{"compound": "ordered SnS₀.₂Se₀.₆Te₀.₂", "space_group": "R3m", "system": "-0.75% uniaxial strain parallel to [0001]", "method": "r2SCAN meta-GGA", "lowest optical phonon at the zone centre (negative if imaginary) [cm⁻¹]": -67.54}
{"compound": "Sc₂SiGeO₇", "space_group": "Cm", "system": "-2.25% biaxial strain in (001), no Poisson relaxation", "method": "r2SCAN meta-GGA", "lowest optical phonon at the zone centre (negative if imaginary) [cm⁻¹]": 115.1, "mean electronic relative permittivity": 3.456, "long-wavelength refractive index (mean over directions)": 1.859}
{"compound": "CsPbI₃ (cesium lead triiodide)", "space_group": "Cmcm", "method": "HSE06 hybrid DFT", "lowest optical phonon at the zone centre (negative if imaginary) [cm⁻¹]": 21.20}
{"compound": "SiO₂ (silicon dioxide)", "space_group": "Ama2", "method": "DFT (PBEsol)", "lowest optical phonon at the zone centre (negative if imaginary) [cm⁻¹]": 31.13}
{"compound": "Li₂GaScO₄", "space_group": "I4̄", "system": "with the lattice vectors of Li₂GaAlO₄", "method": "DFT (PBEsol)", "lowest optical phonon at the zone centre (negative if imaginary) [cm⁻¹]": 208.0}
{"compound": "ordered BaGa₀.₅Al₀.₅", "space_group": "R3m", "method": "DFT-LDA", "lowest optical phonon at the zone centre (negative if imaginary) [cm⁻¹]": 53.35}
{"compound": "Na₂InSbI₆", "space_group": "R3", "method": "DFT (PBEsol)", "lowest optical phonon at the zone centre (negative if imaginary) [cm⁻¹]": 27.57}
{"compound": "CaInSeS", "space_group": "R3m", "method": "HSE12s", "lowest optical phonon at the zone centre (negative if imaginary) [cm⁻¹]": 69.81}